First-principles data

gaseous IrOCl2⁺, singlet, cation of: dichlorooxoiridium
functional: ωB97X-D3(BJ)
Ir–O interatomic distance: 1.612 angstrom
distance from the iridium centre to a ligand chlorine atom: 2.130 angstrom
Cl–Ir–Cl angle: 109 °
Cl–Ir–O angle: 126 °

product complex of the gas-phase ligand exchange Ir(acac)(CO)2 + BH3 → IrH(CO)2 + BH2OC(CH3)(CHC(CH3)(O)), singlet; acac: acetylacetonate
functional: ωB97X-D3(BJ)
Ir–O separation for the bond that undergoes scission in the reaction: 3.19 angstrom
bond order (Mayer) of the Ir–O bond broken on going from reactants to products: 0.00
B–H separation for the bond that undergoes scission in the reaction: 4.38 angstrom
bond order (Mayer) of the B–H bond broken on going from reactants to products: 0.03
Ir–H distance (bond formed in the reaction): 1.59 angstrom
MBO(Ir–H) for the bond formed during the reaction: 0.83

product complex of the gas-phase protolysis Ir(acac)(CO)2 + H2O2 → Ir(OOH)(CO)2 + Hacac, singlet; Hacac: acetylacetone (enol), acac: acetylacetonate
functional: ωB97X-D3(BJ)
Ir–O separation for the bond that undergoes scission in the reaction: 2.12 angstrom
bond order (Mayer) of the Ir–O bond broken on going from reactants to products: 0.29
H–O separation for the bond that undergoes scission in the reaction: 3.96 angstrom
bond order (Mayer) of the H–O bond broken on going from reactants to products: 0.00
Ir–O distance (bond formed in the reaction): 2.01 angstrom
MBO(Ir–O) for the bond formed during the reaction: 0.66

gas-phase protolysis Ir(acac)(cod) + HCl → Ir(cod)Cl + Hacac, Hacac: acetylacetone (enol), acac: acetylacetonate, cod: 1,5-cyclooctadiene
functional: ωB97X-D3(BJ)
first reactant's reacting Ir–O bond length: 2.06 angstrom
first-reactant Mayer bond order for the Ir–O bond that undergoes reaction: 0.87
Hirshfeld stockholder charge of the first reactant's iridium atom: 0.20 e
R_H–Cl (reacting bond in reactant 2): 1.28 angstrom
MBO(H–Cl) for the reacting bond in the second reactant: 0.99